Simulation summary

Sc3TiCu2 in P4mm by DFT-r2SCAN -> plasma frequency ω_p 3.16 eV, RMS Fermi velocity 3.09 ×10⁵ m/s, bulk resistivity × electron mean free path 16.9 ×10⁻¹⁶ Ω m², lowest plasma frequency ω_p 1.63 eV, plasma frequency along the direction where it is highest 3.69 eV, ρλ product along the best axis 12.5 ×10⁻¹⁶ Ω m²
Sr₃In₄Ge₂ in No. 12 by DFT-r2SCAN -> plasma frequency ω_p 1.77 eV, RMS Fermi velocity 4.18 ×10⁵ m/s, bulk resistivity × electron mean free path 71.1 ×10⁻¹⁶ Ω m², lowest plasma frequency ω_p 1.08 eV, plasma frequency along the direction where it is highest 2.10 eV, ρλ product along the best axis 52.7 ×10⁻¹⁶ Ω m²
Ga₇Al₃ in No. 2 by DFT-r2SCAN -> plasma frequency ω_p 7.62 eV, RMS Fermi velocity 11.1 ×10⁵ m/s, bulk resistivity × electron mean free path 10.1 ×10⁻¹⁶ Ω m², lowest plasma frequency ω_p 7.35 eV, plasma frequency along the direction where it is highest 7.93 eV, ρλ product along the best axis 9.49 ×10⁻¹⁶ Ω m²
Ti₂VMn₅B₂ in No. 127 by DFT-r2SCAN -> plasma frequency ω_p 2.69 eV, RMS Fermi velocity 2.70 ×10⁵ m/s, bulk resistivity × electron mean free path 20.1 ×10⁻¹⁶ Ω m², lowest plasma frequency ω_p 1.71 eV, plasma frequency along the direction where it is highest 3.98 eV, ρλ product along the best axis 10.1 ×10⁻¹⁶ Ω m²
YRu₂Ge₂B in No. 123 by DFT-r2SCAN -> plasma frequency ω_p 4.33 eV, RMS Fermi velocity 5.23 ×10⁵ m/s, bulk resistivity × electron mean free path 14.7 ×10⁻¹⁶ Ω m², lowest plasma frequency ω_p 3.70 eV, plasma frequency along the direction where it is highest 5.37 eV, ρλ product along the best axis 10.3 ×10⁻¹⁶ Ω m²
Ca₂AgGeSi₂ in No. 69 by DFT-r2SCAN -> plasma frequency ω_p 1.95 eV, RMS Fermi velocity 4.89 ×10⁵ m/s, bulk resistivity × electron mean free path 65.5 ×10⁻¹⁶ Ω m², lowest plasma frequency ω_p 1.64 eV, plasma frequency along the direction where it is highest 2.40 eV, ρλ product along the best axis 45.0 ×10⁻¹⁶ Ω m²
Y₃Fe₂ in No. 127 by DFT-r2SCAN -> plasma frequency ω_p 1.98 eV, RMS Fermi velocity 1.83 ×10⁵ m/s, bulk resistivity × electron mean free path 27.1 ×10⁻¹⁶ Ω m², lowest plasma frequency ω_p 1.92 eV, plasma frequency along the direction where it is highest 2.00 eV, ρλ product along the best axis 26.6 ×10⁻¹⁶ Ω m²
Ni₇P₃ in No. 148 by DFT-r2SCAN -> plasma frequency ω_p 2.68 eV, RMS Fermi velocity 2.66 ×10⁵ m/s, bulk resistivity × electron mean free path 19.4 ×10⁻¹⁶ Ω m², lowest plasma frequency ω_p 2.59 eV, plasma frequency along the direction where it is highest 2.86 eV, ρλ product along the best axis 17.4 ×10⁻¹⁶ Ω m²
Y₄Co₃C₅ in No. 12 by DFT-r2SCAN -> plasma frequency ω_p 1.87 eV, RMS Fermi velocity 2.44 ×10⁵ m/s, bulk resistivity × electron mean free path 39.0 ×10⁻¹⁶ Ω m², lowest plasma frequency ω_p 1.42 eV, plasma frequency along the direction where it is highest 2.47 eV, ρλ product along the best axis 26.6 ×10⁻¹⁶ Ω m²
MgAu₄Zn₂Al in No. 166 by DFT-r2SCAN -> plasma frequency ω_p 8.47 eV, RMS Fermi velocity 13.7 ×10⁵ m/s, bulk resistivity × electron mean free path 9.69 ×10⁻¹⁶ Ω m², lowest plasma frequency ω_p 8.08 eV, plasma frequency along the direction where it is highest 8.66 eV, ρλ product along the best axis 9.26 ×10⁻¹⁶ Ω m²
Sc₂Cu₃ in No. 43 by DFT-r2SCAN -> plasma frequency ω_p 2.94 eV, RMS Fermi velocity 2.58 ×10⁵ m/s, bulk resistivity × electron mean free path 16.0 ×10⁻¹⁶ Ω m², lowest plasma frequency ω_p 2.79 eV, plasma frequency along the direction where it is highest 3.03 eV, ρλ product along the best axis 14.0 ×10⁻¹⁶ Ω m²
iridium monoboride (IrB) in No. 187 by DFT-r2SCAN -> plasma frequency ω_p 5.23 eV, RMS Fermi velocity 5.25 ×10⁵ m/s, bulk resistivity × electron mean free path 11.0 ×10⁻¹⁶ Ω m², lowest plasma frequency ω_p 4.07 eV, plasma frequency along the direction where it is highest 5.72 eV, ρλ product along the best axis 8.94 ×10⁻¹⁶ Ω m²